First-principles data

At the PET-OMat-S (machine-learned potential) level, W6AgSe8 [R-3, rhombohedral] shows a Voigt–Reuss–Hill shear modulus of 28.50 GPa, an aggregate Young's modulus Y (VRH) of 73.68 GPa, an elastic constant C11 of 82.65 GPa, an elastic constant C12 of 28.65 GPa, an elastic constant C13 of 45.26 GPa and an elastic constant C33 of 170.1 GPa.